melt-quenched amorphous InGaZnO₄ (quench rate 270 K/ps), O atom (bonded to 1 In and 3 Zn; 2.96 Å from the defect) at an O vacancy (charge 0; the missing O was bonded to 1 In, 1 Ga and 2 Zn; nearest metals Zn at 1.8 Å, Ga at 1.9 Å, In at 2.0 Å, Zn at 2.5 Å and Zn at 3.7 Å) / HSE06 on r2SCAN geometries (remark: such values missed their lab check; a learned potential made the glass; the sign means little, as η is near 1) / quadrupole coupling C_Q of ¹⁷O -1.30 MHz